First-principles data

1. ZrRh₃Ge₂ in No. 194: DFT-r2SCAN DOS(EF) 0.29 per eV per atom